Computed values

Ag1 Gd1 Mg3 Pd2 Y2 [Amm2] by r²SCAN -> electrons per atom (filled shells, Pd 4d) 9.4, band centre from the Fermi level (filled shells, Pd 4d) -3.37 eV, electrons per atom (filled shells, Ag 4d) 9.8, band centre from the Fermi level (filled shells, Ag 4d) -5.59 eV
ScFeRh4Al2 [P4/mmm] by r²SCAN -> mean Bader charge (Sc) 1.58 e, mean Bader charge (Fe) 0.72 e, mean Bader charge (Rh) -1.48 e, mean Bader charge (Al) 1.81 e
Cu2 O10 P2 Pu1 [C2/m] by r²SCAN -> nearest neighbours (P–O) 1.51 Å, nearest neighbours (Pu–O) 1.76 Å, nearest neighbours (Cu–O) 1.95 Å
Ag1 Al4 Au5 [Immm] by r²SCAN -> plasma frequency 5.67 eV, rms Fermi velocity 8.55 ×10⁵ m/s, resistivity times mean free path 14.1 ×10⁻¹⁶ Ω m², lowest plasma frequency 5.57 eV, highest plasma frequency 5.78 eV, resistivity times mean free path along best axis 12.5 ×10⁻¹⁶ Ω m²
Ge1 Pt2 Si1 Sr1 [P4/nmm] by HSE -> calculated band gap 0.00 eV
C23H22O5 [P1] by r2SCAN+rVV10 -> mean Bader basin volume (C) 9.0 Å³, mean Bader basin volume (H) 6.5 Å³, mean Bader basin volume (O) 15.7 Å³
Cu3 Sc1 Te3 [R-3] by HSE -> calculated least direct gap 1.33 eV, calculated band gap with spin-orbit coupling 0.82 eV, calculated least direct gap with spin-orbit coupling 1.06 eV
Np2 O12 Rb5 [C2/m] by r²SCAN -> net moment 0.05 μB per atom
Br5 Cs1 Tl4 [Immm] by r2SCAN+rVV10 -> energy of formation -1.13 eV per atom
CaTi2Ir3 [P4/mmm] by r²SCAN -> energy of formation -0.81 eV per atom
Ca6Zn5Ga [Cmmm] by r²SCAN -> colour CIELAB (L*) 78, colour CIELAB (a*) -4, colour CIELAB (b*) -5, colour CIELAB (C*) 6
LaVO4 [P4/nbm] by r²SCAN -> nearest neighbours (V–O) 1.72 Å, nearest neighbours (La–O) 2.53 Å
LaRu2Ga2 [I4/mmm] by r²SCAN -> mean Bader basin volume (La) 21.2 Å³, mean Bader basin volume (Ru) 20.5 Å³, mean Bader basin volume (Ga) 15.9 Å³
RuRh2Pt [P4/mmm] by r²SCAN -> reflectance (450 nm) 76 %, reflectance (550 nm) 79 %, reflectance (633 nm) 80 %, reflectance (650 nm) 81 %
Co2 Ni1 [Pnma] by r²SCAN -> energy of formation 0.00 eV per atom
Ca1 Pd3 Si2 [C2/m] by HSE -> calculated band gap 0.00 eV